Task: estimate the r²SCAN result for ScGaNb₂O₈ [P-1] (+1.5% biaxial strain in the (010) plane).
Answer: atomic volume 11.3 Å^3/atom

Task: estimate the GGA-PBEsol result for FeCo₄Ga₃ [Pmmm].
Answer: enthalpy of formation -0.25 eV/atom

Task: estimate the HSE12s result for Fe₃Rh₂PdNi₆ [Pmm2] (remark: doubtful: the cell isn't fully relaxed).
Answer: theoretical Eg 0.00 eV

Q: What does PET-MAD-S 1.6 (machine-learned potential) give for Ga3Al4P6N [R3m]?
A: The arithmetic mean of the Voigt and Reuss shear moduli is 48.07 GPa, the Hill-averaged Young's modulus is 121.8 GPa, the elastic stiffness coefficient c11 is 152.9 GPa, the elastic stiffness coefficient c12 is 60.01 GPa, the elastic stiffness coefficient c13 is 42.76 GPa and the elastic stiffness coefficient c33 is 186.3 GPa.